ScRh6In5 intermetallic (#65) by r2SCAN meta-GGA => DOS at the Fermi level 0.36 per eV per atom
Y6Pt2Se3S (C2/m) by r2SCAN meta-GGA => calculated band gap 0.00 eV
HgH2S (#12) by r2SCAN+rVV10 shifted to the HSE06 gap => n (λ = 589 nm, E at 5° to c) 2.43, index of refraction at 589 nm approximately perpendicular to the bc-plane 3.12, RI at 589 nm (along b) 3.31
Tl2AgCrBr6 (thallium silver chromium bromide) (#14) by r2SCAN+U+rVV10 => electric field gradient (EFG) V_zz at thallium nuclei 4.13 ×10²¹ V/m², quadrupole asymmetry parameter for thallium 0.97, electric field gradient (EFG) V_zz at silver nuclei 1.34 ×10²¹ V/m², quadrupole asymmetry parameter for silver 0.58, electric field gradient (EFG) V_zz at chromium nuclei 0.196 ×10²¹ V/m², quadrupole asymmetry parameter for chromium 0.31
C13H14O2 (#4) by r2SCAN with spin–orbit coupling => VB spin splitting 0.00 meV, spin splitting of the conduction band 0.00 meV
La3NiPt2Sn3 intermetallic (#189) by r2SCAN meta-GGA => E_form -1.02 eV atom⁻¹
NiPdB (nickel palladium boride) (#43) by r2SCAN meta-GGA => intensity reflection coefficient at 450 nm 47 %, intensity reflection coefficient at 550 nm 50 %, intensity reflection coefficient at 633 nm 54 %, intensity reflection coefficient at 650 nm 55 %
C8H26O4Pt2 (#2) by r2SCAN+rVV10 => cell volume per atom 8.1 Å^3/atom
ZnFe3O(PO4)3 (#11) by r2SCAN+U => nearest-neighbour bond length d(P–O) 1.52 angstrom, nearest-neighbour bond length d(Fe–O) 1.84 angstrom, nearest-neighbour bond length d(Zn–O) 1.92 angstrom
Mg3(BO3)2 (#167) by r2SCAN meta-GGA => average QTAIM charge of Mg 1.78 e, average QTAIM charge of B 2.41 e, average QTAIM charge of O -1.69 e
Sr2CrTaO6 (strontium chromium tantalum oxide) (#225) by r2SCAN+U => mean combined spin moment of each Cr atom and the polarization it induces 3 μB
C22H16Cd3N30S6 (#2) by r2SCAN+rVV10 => m_h* (4° from a) 13 mₑ, hole effective mass m_h* at 12° from the b* axis 29 mₑ
CuAl (Cm) by r2SCAN meta-GGA => incompressibility 130 GPa
Am8Sb3O8 (#12) by r2SCAN meta-GGA => net magnetization 2.55 Bohr magnetons per atom
Ba2LaFe3O8 (barium lanthanum iron oxide) (#123) by r2SCAN+U shifted to the HSE06 gap => n(0) 2.18, high-frequency relative permittivity 4.73, real refractive index (589 nm) 2.27, long-wavelength refractive-index anisotropy 0.020, birefringence (λ = 589 nm) 0.025, optical absorption edge at 1 μm⁻¹ (direct transitions only) 3.10 eV
C9H11NO3S (#2) by r2SCAN+rVV10 shifted to the HSE06 gap => n(0) 1.73, high-frequency relative permittivity 2.98, real refractive index (589 nm) 1.75, long-wavelength refractive-index anisotropy 0.135, birefringence (λ = 589 nm) 0.145, Abbe's number 37